Simulation summary

When Re on Hf's site in monoclinic HfO2 (P21/c) (net spin 0 μB at charge +3 and 1 μB at charge +2) is calculated with r²SCAN (remark: the host also self-traps holes; such energies were too low in their lab check), the vertical photoionisation energy for hole release from charge state +3 is 1.54 eV.